DFT results

Q: What does r2SCAN meta-GGA give for PdTa in P4/nmm, #129?
A: The volume is 16 Å³/atom.